Simulation summary

When Ag at the Pt position in Al₄Pt₂Ru [R3̄m, no. 166] (site fraction 1/8) is calculated with r2SCAN+rVV10 (remark: doubtful), the density of states within about 0.4 eV of the Fermi level is 0.211 states/eV per atom.